formula, symmetry, case, method, result
LaPt3Al2, P6/mmm, -, DFT (r2SCAN), shear modulus 80 GPa; Young's modulus 207 GPa
(111)-oriented Heusler Ni2NbGa surface, Fm-3m, no spin, DFT-PBEsol, work function 4.84 eV
La6FeSn2, P-62m, -, DFT (r2SCAN), computed band gap 0.00 eV
Sc4As3Se, Cmmm, -, DFT (r2SCAN), density 4.91 g/cm³; energy above competing phases 1 meV/atom; cohesive energy 5.10 eV/atom; states at Fermi level 0.24 per eV per atom